Calculated properties

Task: estimate the MACE-MPA-0 (machine-learned potential) result for Cs6OI4 [No. 167].
Answer: bulk modulus B0 9 GPa